Simulation summary

Compound  Symmetry  Theory  Remark  ΔH_mix relative to HfZrCl8 (P2) and HfZrBr8 (P2) [meV atom⁻¹]
HfZrBr7Cl  P1  DFT-r2SCAN  doubtful: it includes the strain energy of another functional's geometry  0.420
ZrHfBr4Cl4  P2  DFT-r2SCAN  doubtful: it includes the strain energy of another functional's geometry  0.103